DFT results

NaPbCrCl₆ (sodium lead chromium chloride) in P3̄1c, trigonal by HSE06 → calculated band gap 3.2 eV
At1 O6 Ra2 Rb1 in R3̄, rhombohedral by HSE06 → calculated band gap 3.0 eV